Computed values

crystal & case & theory & remark & E$_{TS}$ relative to the separated reactants [eV] & ΔE‡ (from the adsorbed state) [eV] & E(adsorbed products) − E(separated reactants) [eV] & ΔE$_{r}$ for non-interacting reactants going to non-interacting products [eV] \\
\hline
hydroxylated monoclinic HfO$_{2}$($\bar{1}$11) surface with 2.3 terminal and 2.3 bridging OH groups per nm² & reaction O-[C3H9Si]* + MoCl5 → O-MoCl4* + [C3H9Si]Cl at a full inhibitor layer of (dimethylamino)trimethylsilane (bound by SiMe3(NMe2) + H* → SiC3H9* + C2H7N; 3.1 per nm²), less one molecule per cell,, surface cell area 1.31 nm² & HSE06-D3(BJ)//r2SCAN+rVV10 & not checked against measurements; other bonds change too; the reference layer relaxed to a lower form & -0.85 & 0.80 & -2.67 & -2.23 \\